Simulation summary

PBEsol predicts that Ba2Sr4N3H3 in C2/m has a shear modulus (Hill average) of 24.08 GPa, a Young's modulus (Hill average) of 59.89 GPa, a highest zone-centre vibration of the computed cell of 765.3 cm⁻¹, an energy of mixing from Ba2NH and Sr2NH in the P-3m1 structure of 2.556 meV/atom, a Poisson's ratio (Hill average) of 0.243 and a longitudinal speed of sound in a polycrystal of 3.898 km/s.